First-principles data

* 2H-molybdenum disulfide (P63/mmc), substitutional tungsten on the molybdenum site neighboring substitutional nitrogen on the sulfur site (W(Mo)–N(S)), 2H structure with measured lattice constants, Cs-symmetric defect in charge state -1: RPBE N–W bond length at the defect 2.014 Å